DFT results

An O atom (bonded to 1 Ti at 1.97 Å and 3 Hf at 2.10 to 2.82 Å; 3.1 Å from the defect's centre; 2.1 Å into the monoclinic HfO2(010) from the electrode's outer plane) at an N vacancy (in the electrode's outer plane) in a stack of stack of HfO2 (monoclinic, (010) orientation) between TiN(001) electrodes with its oxygen content raised by 3.7 atoms/nm² was studied in LAK ΔSCF on r2SCAN geometries (remark: atoms' shifts narrowly missed their lab check; one small model of the interface; the oxide's binding energies are probably too high), where its O 1s XPS peak position in binding energy (EF = 0, calibrated to one measured peak) equals 530.52 eV.
SiCl3CH3* → CH3* + SiCl3* on Si-terminated PtSi(011) (b < a < c) was studied in RPBE//rev-vdW-DF2, where its transition-state level on the energy profile, with the gas-phase reactant as zero equals 2.10 eV.